With HSE, we obtain for the (010) surface plane of LaAcS4 (space group No. 8) (slab thickness = 5.2 Å) a mean distance to the closest neighbouring atom of 2.553 Å, a film thickness t from the outermost nuclear positions of 2.957 Å and a min. internuclear distance of 2.126 Å.